DFT results

The etch step (*O)3TiF + HF(g) + H2O(g) → (*O)2TiF2···*OH + H2O(g) (HF adding across the Ti-O back bond, with H2O as the proton's relay; Ti in place of the reacting Si atom) on hydroxylated α-cristobalite SiO2(101) (4.9 OH/nm², single silanols) (simulation cell of 1.63 nm²) was studied in HSE06-D3(BJ)//r2SCAN+rVV10 (remark: r2SCAN+rVV10 missed its lab check on barriers; a better way to the gas may need less; a lower adsorbed state, with the proton already passed, may exist), where its largest forward energy span between any two states of the reaction profile, including desorption equals 0.87 eV.
The reaction Si-H* + CoCp2 → Si-Co(C5H5)* + CpH (ligand exchange on a hydrogen-ended surface) on Si(100)-(2×1), with one H on each dimer atom (1.18 nm² cell) was studied in r2SCAN+rVV10 (remark: not checked against measurements; a spin crossing wasn't calculated; its electronic state is in doubt), where its maximum uphill energy along the full pathway through desorption, from any state to any later one equals 1.63 eV.
Within RPBE//r2SCAN+rVV10, the etch step *MoO + *O → MoO2(g) (the Mo is an adatom, and takes O from the terrace) on Mo(110) + 3.6 O nm⁻² (terrace) (surface area of 1.12 nm² per cell) (remark: not checked against measurements; the open-shell product is less sure) is found to have an effective activation energy Ea,eff (largest uphill climb from any state to a later one, desorption included) of 4.71 eV.
Within BEEF-vdW on rescaled rev-vdW-DF2 geometries, near-surface N out-diffusion in W(110) (1.8 N/nm², subsurface (≤ 2.15 Å deep) → surface, most stable site of each) is found to have an overall energy barrier without zero-point correction of 0.13 eV.
The reaction O-H* + Hf(NMe2)4 → O-Hf(NMe2)3* + HNMe2 (first ligand exchange) on hydroxylated monoclinic HfO2(001) with 7.6 bridging OH/nm² (A = 1.06 nm² per surface cell) was studied in r2SCAN+rVV10 (remark: this method missed its lab check on barriers; a barrierless path may exist; a lower path may exist), where its maximum uphill energy along the full pathway through desorption, from any state to any later one equals 0.30 eV.
Within r2SCAN+rVV10 on rescaled rev-vdW-DF2 geometries, outward diffusion of C at the stepped Ir(211) surface (1.4 C atoms/nm², from its most stable site 2.15 to 4.3 Å deep to that up to 2.15 Å deep) is found to have an overall energy barrier without zero-point correction of 1.48 eV.
The reaction O-H* + Hf(NMe2)4 → O-Hf(NMe2)3* + HNMe2 (first ligand exchange) on Si0.5Ge0.5(100), with OH on each dimer's Si and H on its Ge, on alternate sides of the row (A = 1.22 nm² per surface cell) was studied in RPBE//r2SCAN+rVV10 (remark: r2SCAN+rVV10 missed its lab check on barriers; no saddle was found; one random arrangement of the alloy), where its maximum uphill energy along the full pathway through desorption, from any state to any later one equals 0.00 eV.
Within HSE06-D3(BJ)//r2SCAN+rVV10, the ligand transfer F* + AlCl(CH3)2 → Cl* + AlF(CH3)2, which hands Cl to a top Al atom (originally bonded to 3 O and 3 F) on fluorinated α-Al2O3(0001), with 15.3 F per nm² (1.37 nm² cell) (remark: r2SCAN+rVV10 missed its lab check on barriers; a surface atom is also pulled from its site; the product has a lower form) is found to have an effective activation energy Ea,eff (largest uphill climb from any state to a later one, desorption included) of 3.06 eV.
Within rev-vdW-DF2//r2SCAN+rVV10, the reaction O-H* + O-Zr(NMe2)3* → (O)2Zr(NMe2)2* + HNMe2 (later ligand exchange; following O-H* + Zr(NMe2)4 → O-Zr(NMe2)3* + HNMe2; the grafted Zr is bonded to two O of the surface) on hydroxylated monoclinic ZrO2(-111) with 4.5 bridging OH/nm² (A = 1.33 nm² per surface cell) (remark: r2SCAN+rVV10 missed its lab check on barriers; other bonds change too) is found to have a maximum uphill energy along the full pathway through desorption, from any state to any later one of 1.33 eV.
The etch step *RhBr + *Br → RhBr2(g) (the Rh is an adatom, and takes Br from the terrace) on Rh(111) + 4.0 Br nm⁻² (terrace) (surface area of 0.99 nm² per cell) was studied in r2SCAN+rVV10 (remark: not checked against measurements; a higher saddle may lie on the way; another form of the site takes a further ligand with no barrier; r2SCAN+rVV10's magnetism here may be an artefact; the open-shell product is less sure), where its effective activation energy Ea,eff (largest uphill climb from any state to a later one, desorption included) equals 4.59 eV.